Computed values

Task: estimate the DFT-PBEsol result for Fe at the coincidence interface of Mo(001) with TiN(001) (one solute atom per 0.79 nm², matched at 8:9 surface cells, rotated by 45°, TiN strained by -0.7% and -0.7%) (remark: the same calculation in r2SCAN missed its lab check; an idealized interface, with no sites tried inside the TiN).
Answer: Δ(2γ_int) per solute atom in the Rice-Wang model, solute on the Mo fracture surface (negative = embrittling) 1.16 eV

Task: estimate the DFT-r2SCAN result for Zn_i near the amorphous SiO2/amorphous InGaZnO4 interface, model 2 (0.7 Å from interface 1 in a-SiO2, bonded to 4 O for q = +2 and to 4 O for q = 0) (remark: one site in one model; a metastable level in HSE06; includes a wider rearrangement of the stack; the same calculation in HSE06 missed its lab check).
Answer: trap energy ET − EV for the +1/0 transition, with respect to the a-InGaZnO4 valence band 1.18 eV

Q: What does r²SCAN molecular dynamics give for one impact of a neutral 25 eV Ne atom on monolayer graphene in vacuum (incident along the normal, aimed at a point 0.1 Å from the highest C atom, on a line that passes 0.10 Å from C at the top and 1.36 Å from C at the top, slab at 0 K, depths below the host's highest atom, negative above it) (remark: one trajectory, not a mean)?
A: The slab kinetic energy at 51.8 fs is 10.86 eV and the slab kinetic energy at 92 fs is 11.90 eV.

Q: What does RPBE//r²SCAN+rVV10 give for the reaction HCl(g) → HCl(surface, split or whole) on clean hexagonal La2O3(0001) after uptake of 5.8 HCl/nm² (periodic surface cell, 1.20 nm² in area) (remark: not checked against measurements; a rebuilt layer, which a real surface needn't reach)?
A: The ΔEr averaged over coverage from 0 to this value is -1.42 eV and the avg. reaction energy, initial coverage 3.3 nm⁻², final coverage as stated is -1.41 eV.

Task: estimate the PBEsol ΔSCF on r²SCAN+rVV10 geometries result for a surface Ga atom (bonded to 3 N, and to C of the adsorbate; 0.1 Å above the adsorbate-free surface's top heavy atom) beside intact adsorbed C2H4 on pristine GaN(10-10) (surface coverage 1.01 nm⁻²) (remark: its lab check passed, but had no case like this; its calibration, in a metal, may not carry over).
Answer: Ga 2p3/2 BE (vs. E_vac of the adsorbate-free surface, one-point calibration to experiment) 1121.57 eV

Task: estimate the r²SCAN+rVV10 result for the reaction Ge-S + HBr → Ge-Br + H-S of one molecule with one Ge-S bond in GeS2 in non-crystalline form (precursor state, intact molecule beside a representative 2.21 Å bond in a 98° Ge–S–Ge bridge, target Ge bound to 4 S, departing S to 2 Ge) (remark: a learned potential made the glass).
Answer: leaving-group distance d(Ge–S_lg) at the attacked Ge 2.19 Å, interatomic distance from the attacked Ge center to the Br of the reacting molecule 4.30 Å, interatomic distance between the reacting molecule's Br and the migrating H 1.47 Å and d(S_leaving–H_transferred) 3.05 Å

Q: What does DFT-r2SCAN give for a silicon vacancy close to the Si(111)/Si3N4 interface (site with 4 bonded Si neighbours, 3.7 Å into Si from interface 1) (remark: one site in one model; shallow levels aren't counted; the defect moves or rebonds away from this site)?
A: The q(EF = E_VBM), Si is 0.00 e and the q at EF = E_CBM of Si is -1 e.

Q: What does r²SCAN+rVV10//rev-vdW-DF2 give for bond scission in adsorbed CH2C yielding CHC* + H* on the Ni/Si termination of NiSi(010) (Miller indices for b < a < c) (remark: not checked against measurements)?
A: The reaction energy for separately adsorbed reactants and products is 0.62 eV.

Q: What does PBEsol on HSE06 geometries give for an O vacancy (charge -2; 5.2 Å into the amorphous Al2O3 from the interface; nearest its centre are Al at 1.6 Å, Al at 1.8 Å and Al at 2.2 Å) in a stack of amorphous Al2O3 film on amorphous SiO2 (remark: atoms' shifts narrowly missed their lab check; one small model of the interface)?
A: The initial-state Al 2p BE with the defect minus that without it, for one atom 3.2 Å from the defect center is -0.63 eV, the initial-state Al 2p BE with the defect minus that without it, for one atom 3.3 Å from the defect center is -0.54 eV, the initial-state O 1s BE with the defect minus that without it, for one atom 3.4 Å from the defect center is -0.87 eV and the initial-state O 1s BE with the defect minus that without it, for one atom 3.5 Å from the defect center is -1.22 eV.

Task: estimate the r²SCAN+rVV10 result for an adsorbed Sn2 cluster on an α-cristobalite SiO2(101) slab with areal densities of 2.4 nm⁻² for OSi(CH3)3 and 2.4 nm⁻² for OH (most stable of the structures adsorbed flat).
Answer: min. d(Sn–Sn), intracluster 2.76 Å, shortest bond length to surface H 3.08 Å, Q_Bader of the cluster 0.06 e, Hirshfeld-partitioned net spin moment on the supported cluster 1.8 Bohr magnetons and energy to detach the cluster from the support with its shape held frozen (positive if bound) 0.32 eV

Q: What does RPBE give for the Ti_Al defect at the Σ9 (221)[1-10] symmetric tilt GB in CsCl-type NiAl (boundary loaded with 1.35 solute atoms per nm²) (remark: not checked against measurements; a lower structure may exist)?
A: The energy of segregation from the same kind of site in bulk NiAl to the most stable site (negative if bound) is -0.45 eV.

Task: estimate the optB88-vdW//rev-vdW-DF2 result for SiHBr2* → SiBr2* + H* on the Si-terminated (10-11) surface of hexagonal MoSi2 (remark: the same calculation in rev-vdW-DF2 missed its lab check; the surface itself rearranges; a bond is so stretched that an adsorbate may be little more than its pieces; no saddle, as the path falls straight to the products).
Answer: maximum energy along the proposed reaction path, relative to the adsorbed reactant 0.13 eV